Computed values

LaAcN2 (R-3m)
functional: DFT-r2SCAN
V_zz at the La nucleus: 3.02 ×10²¹ V/m²
La quadrupolar asymmetry parameter η_Q: 0.00
La quadrupolar coupling magnitude: 15.1 MHz
highest nuclear quadrupole resonance frequency of lanthanum: 3.23 MHz
V_zz at the Ac nucleus: -8.80 ×10²¹ V/m²
Ac quadrupolar asymmetry parameter η_Q: 0.00